- Ni₂Al₃ intermetallic (space group P3̄m1, no. 164), Pᵢ defect, competing low-energy geometry, P_Al plus the kicked-out Al in an off-lattice position, P coordination: 5 Ni + 4 Al, d(P–nearest ideal Al site) = 0.19 Å: r²SCAN Bader charge of P -0.88 e, Bader volume of P 17.8 Å³